Computed values

| compound | symmetry | method | result |
|---|---|---|---|
| Pd15PtIn4 | P4/mmm, no. 123 | DFT (r2SCAN) | number of 5p electrons per indium atom in filled states 1.9; occupied In 5p band center relative to the Fermi level -3.63 eV |
| Ca2AcPaSb4 | P2/m, no. 10 | r2SCAN+rVV10 | number of 6d electrons per actinium atom in filled states 2.1; number of 5f electrons per actinium atom in filled states 0.4; normalized first moment of the occupied Ac 5f projected density of states about the VBM -2.40 eV; number of 6d electrons per protactinium atom in filled states 2.9; number of 5f electrons per protactinium atom in filled states 1.6; normalized first moment of the occupied Pa 5f projected density of states about the VBM -0.91 eV |
| BaSnAsO | P6_3mc, no. 186 | r2SCAN+rVV10 | number of 5p electrons per barium atom in filled states 5.9; occupied Ba 5p band center relative to the Fermi level -13.53 eV; number of 5s electrons per tin atom in filled states 1.4; occupied Sn 5s band center relative to the Fermi level -7.25 eV; number of 5p electrons per tin atom in filled states 1.9; occupied Sn 5p band center relative to the Fermi level -4.30 eV |
| SrAg10In2 | Fmmm | DFT (r2SCAN) | number of 4d electrons per silver atom in filled states 9.9; occupied Ag 4d band center relative to the Fermi level -4.90 eV; number of 5s electrons per indium atom in filled states 1.2; occupied In 5s band center relative to the Fermi level -6.23 eV; number of 5p electrons per indium atom in filled states 2.7; occupied In 5p band center relative to the Fermi level -3.34 eV |
| Lu4Hf3O12 | P-1, no. 2 | DFT (r2SCAN) | number of 2p electrons per oxygen atom in filled states 4.9; normalized first moment of the occupied O 2p projected density of states about the VBM -2.08 eV |
| SrIn4Sn | P6/mmm, no. 191 | DFT (r2SCAN) | number of 5p electrons per tin atom in filled states 2.3; occupied Sn 5p band center relative to the Fermi level -2.91 eV |
| La2Pd3In5 | Cmc21 | DFT (r2SCAN) | number of 5d electrons per lanthanum atom in filled states 2.2; occupied La 5d band center relative to the Fermi level -2.37 eV; number of 4f electrons per lanthanum atom in filled states 0.2; occupied La 4f band center relative to the Fermi level -1.65 eV; number of 4d electrons per palladium atom in filled states 9.3; occupied Pd 4d band center relative to the Fermi level -3.19 eV |
| CaRu2Ga2B | P4/mmm | DFT (r2SCAN) | number of 4d electrons per ruthenium atom in filled states 7.4; occupied Ru 4d band center relative to the Fermi level -2.57 eV; number of 4s electrons per gallium atom in filled states 1.2; occupied Ga 4s band center relative to the Fermi level -6.85 eV; number of 4p electrons per gallium atom in filled states 2.2; occupied Ga 4p band center relative to the Fermi level -2.95 eV |
| ErCu3Fe4O12 | Im-3 | r2SCAN+U | number of 2p electrons per oxygen atom in filled states 5.1; normalized first moment of the occupied O 2p projected density of states about the VBM -3.07 eV |
| Na2S | P6_3/mmc, no. 194 | DFT (r2SCAN) | number of 3p electrons per sulfur atom in filled states 5.4; normalized first moment of the occupied S 3p projected density of states about the VBM -1.38 eV |
| RbAgTeCl6 | P312, no. 149 | r2SCAN+rVV10 | number of 5p electrons per tellurium atom in filled states 2.6; number of 3p electrons per chlorine atom in filled states 5.5; normalized first moment of the occupied Cl 3p projected density of states about the VBM -2.44 eV |
| AuCrTe4 | P2/m, no. 10 | r2SCAN+rVV10 | number of 5d electrons per gold atom in filled states 9.5; occupied Au 5d band center relative to the Fermi level -5.28 eV; number of 3d electrons per chromium atom in filled states 4.9; occupied Cr 3d band center relative to the Fermi level -2.55 eV; number of 5s electrons per tellurium atom in filled states 1.9; occupied Te 5s band center relative to the Fermi level -11.74 eV |
| Sc5Si2Sb | I4/mcm | DFT (r2SCAN) | number of 5p electrons per antimony atom in filled states 4.0; occupied Sb 5p band center relative to the Fermi level -3.41 eV |
| Y2Au3Al5 | Ibam, no. 72 | DFT (r2SCAN) | number of 4d electrons per yttrium atom in filled states 2.1; occupied Y 4d band center relative to the Fermi level -2.23 eV; number of 5d electrons per gold atom in filled states 9.5; occupied Au 5d band center relative to the Fermi level -5.82 eV; number of 3p electrons per aluminum atom in filled states 2.4; occupied Al 3p band center relative to the Fermi level -3.41 eV |
| Cu5Au2Ge | I4/mmm, no. 139 | DFT (r2SCAN) | number of 4p electrons per germanium atom in filled states 3.5; occupied Ge 4p band center relative to the Fermi level -4.31 eV |
| Ca2PdAs2 | C2/m | DFT (r2SCAN) | number of 4d electrons per palladium atom in filled states 9.5; occupied Pd 4d band center relative to the Fermi level -3.62 eV; number of 4s electrons per arsenic atom in filled states 1.7; occupied As 4s band center relative to the Fermi level -11.69 eV; number of 4p electrons per arsenic atom in filled states 4.3; occupied As 4p band center relative to the Fermi level -3.62 eV |